Computed values

## tetragonal PtAg4 (I4/m, no. 87)
PET-OMat-S (machine-learned potential) results
shear modulus (Hill average): 31.89 GPa
Young's modulus (Hill average): 87.26 GPa
elastic constant C11: 147.1 GPa
elastic constant C12: 90.17 GPa
elastic constant C13: 95.53 GPa
elastic constant C33: 137.3 GPa